Calculations on orthorhombic ZnGeN2 (Pna2_1, no. 33) with DFT (r2SCAN) yield a rigidity modulus of 104 GPa and a tensile modulus of 262 GPa.
Calculations on Li3BiO4 (Pnma, no. 62) with DFT (r2SCAN) yield a rigidity modulus of 25 GPa and a tensile modulus of 66 GPa.
Calculations on Nb3Mo2Ru (P-3m1, no. 164) with DFT (r2SCAN) yield a rigidity modulus of 102 GPa and a tensile modulus of 268 GPa.
With r²SCAN+U, we obtain for SrNi2F6 (P-31m, no. 162) a rigidity modulus of 29 GPa and a tensile modulus of 77 GPa.
With DFT (r2SCAN), we obtain for Ti2Zn2Al (Cmmm, no. 65) a rigidity modulus of 73 GPa and a tensile modulus of 182 GPa.
Calculations on Ba3CuZn3 (C2/m, no. 12) with DFT (r2SCAN) yield a rigidity modulus of 6 GPa and a tensile modulus of 16 GPa.
With DFT (r2SCAN), we obtain for ZrNbSb (Pnma, no. 62) a rigidity modulus of 68 GPa and a tensile modulus of 176 GPa.
With DFT (r2SCAN), we obtain for RaMn2P2 (I4/mmm, no. 139) a rigidity modulus of 37 GPa and a tensile modulus of 91 GPa.
With DFT (r2SCAN), we obtain for HfZr2N4 (Pnma, no. 62) a rigidity modulus of 131 GPa and a tensile modulus of 332 GPa.
Calculations on Fe2CuGe2 (Pnma) with DFT (r2SCAN) yield a rigidity modulus of 58 GPa and a tensile modulus of 151 GPa.
Calculations on ThIr3B2 (P6/mmm, no. 191) with DFT (r2SCAN) yield a rigidity modulus of 136 GPa and a tensile modulus of 350 GPa.
Calculations on ScRuB4 (Cmmm, no. 65) with DFT (r2SCAN) yield a rigidity modulus of 185 GPa and a tensile modulus of 443 GPa.
With DFT (r2SCAN), we obtain for CaCo2O4 (Pnma, no. 62) a rigidity modulus of 130 GPa and a tensile modulus of 326 GPa.
With DFT (r2SCAN), we obtain for ThNi2P2 (Pnma) a rigidity modulus of 59 GPa and a tensile modulus of 156 GPa.
Calculations on Y2GeO5 (C2/c) with r²SCAN+rVV10 yield a rigidity modulus of 54 GPa and a tensile modulus of 132 GPa.
Calculations on Sc3MnNi8 (R3m) with DFT (r2SCAN) yield a rigidity modulus of 71 GPa and a tensile modulus of 185 GPa.
With DFT (r2SCAN), we obtain for Dy2NiRuO6 double perovskite a rigidity modulus of 79 GPa and a tensile modulus of 208 GPa.
With DFT (r2SCAN), we obtain for KNd2S3 (P63/mmc) a rigidity modulus of 31 GPa and a tensile modulus of 79 GPa.
With DFT (r2SCAN), we obtain for In2(CN2)3 (R-3c, no. 167) a rigidity modulus of 31 GPa and a tensile modulus of 82 GPa.
Calculations on Ca2CuIn3 (Cm, no. 8) with DFT (r2SCAN) yield a rigidity modulus of 29 GPa and a tensile modulus of 72 GPa.
Calculations on FeB (Cmcm) with DFT (r2SCAN) yield a rigidity modulus of 179 GPa and a tensile modulus of 436 GPa. In experiments on FeB (orthorhombic, Pnma), the Young's modulus is 588.4 GPa.
With DFT (r2SCAN), we obtain for SrH2Cl4 (Fdd2, no. 43) a rigidity modulus of 3 GPa and a tensile modulus of 9 GPa.
Calculations on AuCu3-type USn3 with DFT (r2SCAN) yield a rigidity modulus of 30 GPa and a tensile modulus of 78 GPa.
With DFT (r2SCAN), we obtain for CaNi2Al (Fm-3m, no. 225) a rigidity modulus of 19 GPa and a tensile modulus of 54 GPa.